First-principles data

Calculations on LaLu2Ga2 in Fmmm with vdW-DF-C09 yield an average DOS within approximately ±0.4 eV of the Fermi level of 0.837 states/eV per atom. With SCAN+rVV10, we obtain for SrAg3AlGa in P63/mmc (remark: doubtful) an average DOS within approximately ±0.4 eV of the Fermi level of 0.408 states/eV per atom. Calculations on orthorhombic intermetallic W$_2$IrRh$_5$ in Amm2, orthorhombic with optB88-vdW yield an average DOS within approximately ±0.4 eV of the Fermi level of 0.700 states/eV per atom. Calculations on monoclinic silver indium bismuth antimonide (Ag$_4$InBi$_3$Sb$_4$) in Pm, monoclinic with SG4 yield an average DOS within approximately ±0.4 eV of the Fermi level of 0.416 states/eV per atom. With DFT (LDA), we obtain for triclinic platinum germanide (Pt$_5$Ge) in P-1, triclinic an average DOS within approximately ±0.4 eV of the Fermi level of 0.861 states/eV per atom. With LAK, we obtain for monoclinic yttrium gallium selenide (Y$_3$GaSe$_2$) in C2/m, monoclinic an average DOS within approximately ±0.4 eV of the Fermi level of 0.229 states/eV per atom. Calculations on orthorhombic intermetallic W$_5$Ag in Cmmm, orthorhombic with DFT (LDA) yield an average DOS within approximately ±0.4 eV of the Fermi level of 0.882 states/eV per atom. With AM05, we obtain for cubic magnesium gallium nitride (Mg$_6$Ga$_2$N) in Fm-3m, cubic an average DOS within approximately ±0.4 eV of the Fermi level of 0.393 states/eV per atom and a highest phonon frequency at q = 0 for the cell used in the calculation of 482.9 cm-1. With DFT (LDA), we obtain for Ni4Mn3Cu in Fmm2 an average DOS within approximately ±0.4 eV of the Fermi level of 1.445 states/eV per atom, a spin polarization near the Fermi level of 2.09 % and a max. atomic spin moment m$_s$ of 2.962 μ_B. Calculations on Hf3SnSe5Te3 in P3m1 with r2SCAN+rVV10 yield an average DOS within approximately ±0.4 eV of the Fermi level of 0.192 states/eV per atom. With WC, we obtain for orthorhombic intermetallic HfPd$_2$ in Fmmm, orthorhombic an average DOS within approximately ±0.4 eV of the Fermi level of 0.538 states/eV per atom. With WC, we obtain for orthorhombic intermetallic V$_3$W$_2$ in Fmmm, orthorhombic an average DOS within approximately ±0.4 eV of the Fermi level of 1.061 states/eV per atom.